r2SCAN+rVV10 predicts that rhombohedral KTlAg2Cl6 (R3) has a formation enthalpy of -1.10 eV/atom.
DFT (r2SCAN) gives orthorhombic YAu3Al2 (Cmmm) a formation enthalpy of -0.67 eV/atom.
DFT (r2SCAN) gives HfNiIrAl (F-43m) a formation enthalpy of -0.86 eV/atom.
r2SCAN+rVV10 predicts that triclinic C14H26N2O12Zn (P-1) has a formation enthalpy of -0.63 eV/atom.
r2SCAN+rVV10 predicts that La5GaSe4 (I4/m) has a formation enthalpy of -1.98 eV/atom.
DFT (r2SCAN) predicts that monoclinic Ir2Ga (C2/m) has a formation enthalpy of -0.25 eV/atom.
r2SCAN+rVV10 predicts that tetragonal Rb2NbBr4Cl2 (I4/mmm) has a formation enthalpy of -1.70 eV/atom.
DFT (r2SCAN) gives monoclinic Mg3RhIn (C2/m) a formation enthalpy of -0.29 eV/atom.
DFT (r2SCAN) predicts that HfTa3C2 (P-3m1) has a formation enthalpy of -0.69 eV/atom.
r2SCAN+rVV10 predicts that rhombohedral KAc2PaSe6 (R3) has a formation enthalpy of -1.91 eV/atom.
r2SCAN+rVV10 predicts that cubic Cs2NaAmI6 (Fm-3m) has a formation enthalpy of -1.56 eV/atom.
DFT (r2SCAN) predicts that orthorhombic CuRuF5 (Imm2) has a formation enthalpy of -1.77 eV/atom.